{"compound": "gaseous AlF2(SMe2)", "system": "name: (dimethyl sulfide)difluoroaluminium", "method": "ωB97M-V//ωB97X-D3(BJ)", "remark": "not checked against measurements", "electron affinity (adiabatic, anion in loosely held pieces) [eV]": 1.57}
{"compound": "gaseous GaBr2(thf)", "system": "name: dibromo(tetrahydrofuran)gallium", "method": "ωB97M-V//ωB97X-D3(BJ)", "remark": "not checked against measurements", "electron affinity (adiabatic, anion in loosely held pieces) [eV]": 2.70}
{"compound": "gaseous Hf(NMe2)(OMe)", "system": "name: (dimethylamido)(methoxo)hafnium", "method": "ωB97M-V//ωB97X-D3(BJ)", "remark": "not checked against measurements; more diffuse functions might bind the anion more", "adiabatic electron affinity EA_ad [eV]": 0.03, "VDE (anion) [eV]": 0.18}
{"compound": "gaseous NbO(OMe)", "system": "name: methoxooxoniobium", "method": "B2GP-PLYP-D3(BJ)//ωB97X-D3(BJ)", "remark": "not checked against measurements; a ground state's spin is unsure", "adiabatic electron affinity EA_ad [eV]": 0.94, "VDE (anion) [eV]": 1.14}
{"compound": "gaseous Zr(NEtMe)3", "system": "name: tris(ethylmethylamido)zirconium", "method": "B2GP-PLYP-D3(BJ)//ωB97X-D3(BJ)", "remark": "not checked against measurements; more diffuse functions might bind the anion more", "adiabatic electron affinity EA_ad [eV]": 0.21, "VDE (anion) [eV]": 0.22}
{"compound": "gaseous GeCl2(NHtBu)", "system": "name: (tert-butylamido)dichlorogermanium", "method": "ωB97M-V//ωB97X-D3(BJ)", "remark": "not checked against measurements", "adiabatic electron affinity EA_ad [eV]": 3.14}
{"compound": "gaseous tBu-amd", "system": "name: the neutral radical of the N,N'-di-tert-butylacetamidinato ligand", "method": "r2SCAN-D4//ωB97X-D3(BJ)", "remark": "this method's mean absolute error is over its lab check's limit", "adiabatic electron affinity EA_ad [eV]": 1.88}
{"compound": "gaseous SnCpCl2", "system": "name: dichloro(cyclopentadienyl)tin", "method": "ωB97M-V//ωB97X-D3(BJ)", "remark": "not checked against measurements", "adiabatic electron affinity (rearranged anion) [eV]": 3.76}